DFT results

DD-r²SCAN gives O-site Te (TeO) in monoclinic HfO2 (on the O site with 4 Hf neighbours at a mean 2.20 Å, net spin 1 μB at charge +3 and 0 μB at charge +2, in a metastable form at charge +2) (remark: it has rearranged away from the named sites; one charge is never the lowest (negative U)) a (3+/2+) triple donor level above the valence band of 2.81 eV and a (3+/2+) triple donor level below the conduction band of 3.77 eV.